According to PBEsol, LiGeSb in P63mc has a ΔEf of -0.18 eV/atom. According to r²SCAN, Lu6CoRhNi4 in I4/mmm has a ΔEf of -0.49 eV/atom. According to HSE06, In3B2P2Sb3 in R3m has a ΔEf of 0.34 eV/atom. At the r2SCAN+D3(BJ)-ATM level, MgGa2SiAs4 in I-42m shows a ΔEf of -0.42 eV/atom. According to PET-OMat-S (machine-learned potential), Ag6InSn in Fm-3m has a ΔEf of -0.02 eV/atom. According to r²SCAN, Sc4C2SbTe in P-6m2 has a ΔEf of -0.98 eV/atom. At the mBEEF level, BeZnS2 in I-42d shows a ΔEf of -1.03 eV/atom. At the rVV10 level, Ba2TlVO6 in I4/m shows a ΔEf of -2.39 eV/atom. According to AM05, KNa2MgH5 in Immm has a ΔEf of -0.17 eV/atom. At the LDA level, TiRhNi2 in I4/mmm shows a ΔEf of -0.49 eV/atom. According to HSE06, TaTiW2 in P2/m has a ΔEf of 0.00 eV/atom. According to PBEsol, Li2LaLuTe4 in P2/m has a ΔEf of -1.28 eV/atom. At the PBEsol level, MgSc3Ru2 in P4/mmm shows a ΔEf of -0.44 eV/atom. According to LDA, AuPS2 in Cm (remark: doubtful: it includes the strain energy of another functional's geometry) has a ΔEf of -0.16 eV/atom. At the r²SCAN level, ScAlN2 in Cmmm shows a ΔEf of -1.70 eV/atom. According to rVV10, Hf2ZrTiS8 in Pm has a ΔEf of -1.62 eV/atom.